DFT-PBE gives TaNbC2 (space group P-6m2) a calculated density of 9.351 g/cm³, a mean distance to the closest neighbouring atom of 2.149 Å, a lattice parameter a of 3.723 Å, a lattice constant c of 13.22 Å and an average distance from the C site to its 4 nearest neighbors of 2.161 Å. DFT-PBEsol predicts that Sc2TiAlO6 (space group P4/mmm) has a calculated density of 4.239 g/cm³, a mean distance to the closest neighbouring atom of 1.989 Å, a lattice parameter a of 5.230 Å, a lattice constant c of 3.734 Å and an average distance from the Sc site to its 12 nearest neighbors of 2.624 Å.